Simulation summary

Compound & Symmetry & Method & Distance to the next valence band [eV] \\
\hline
CaKAsCl6 & No. 149 & r²SCAN+rVV10 & 0.79 \\
InAgBa2O4 & No. 123 & DFT-r2SCAN & 0.33 \\
PtCd2O4 & No. 55 & DFT-r2SCAN & 0.25 \\
ZnSe & No. 160 & DFT-r2SCAN & 0.00 \\
BaSe2O5 & No. 14 & DFT-r2SCAN & 0.00 \\
CuInZrSe3 & P21/m & DFT-r2SCAN & 0.10 \\
C3H10Cl5Hg2N & P-1 & r²SCAN+rVV10 & 0.01 \\
TlKCs2Cl4 & No. 10 & r²SCAN+rVV10 & 0.96 \\
Ag8Se2S & Cm & DFT-r2SCAN & 0.56 \\
Ta9NbO25 & I-4 & DFT-r2SCAN & 0.00 \\
NbBa2N3 & No. 15 & DFT-r2SCAN & 0.01 \\
MgHgS2 & Pna21 & DFT-r2SCAN & 0.00 \\
PrHBrCl & R3m & r²SCAN+rVV10 & 0.80 \\
C16H16 & No. 118 & r²SCAN+rVV10 & 0.00 \\
BeBr2·H2O & Cmc21 & r²SCAN+rVV10 & 0.37 \\
AlCuLa2S5 & No. 36 & DFT-r2SCAN & 0.04 \\
VNaK2S4 & No. 31 & r²SCAN+rVV10 & 0.00 \\
BaCu2SnSeS3 & P1 & r²SCAN+rVV10 & 0.06 \\
RbPbTmBr6 & P312 & r²SCAN+rVV10 & 0.44 \\
ThCaCl6 & No. 148 & r²SCAN+rVV10 & 0.00 \\
RaH2 & No. 194 & DFT-r2SCAN & 0.00 \\
Sn2Li2S3 & No. 12 & DFT-r2SCAN & 1.77 \\
InHoSrBr6 & No. 163 & r²SCAN+rVV10 & 0.44 \\
suredaite (SnPbS3) & - & r²SCAN+rVV10 & 0.00 \\